DFT results

monoclinic CsSe2V (space group #15) / DFT-HSE06 (remark: doubtful: it includes the strain energy of another functional's geometry) / formation energy from the elements -1.3 eV atom⁻¹
rhombohedral PtS6SnTi (space group #146), free-standing 2D crystal, 1 layer thick / HSEsol / computed E_g 1.7 eV
PtS2Se2Ta, Cl substitutional on Se (next to 2 Pt and 1 Ta) in a sheet, Cl doping level: 25% / DFT-HSE06 (remark: doubtful) / work function φ 5.6 eV
tetragonal GdNbO4(001) surface (space group #88), 8.3-Å-thick slab / DFT-PBEsol / average nearest-neighbor distance ⟨d_NN⟩ 1.932 Å / film thickness t from the outermost nuclear positions 7.315 Å / minimum nearest-neighbour distance 1.827 Å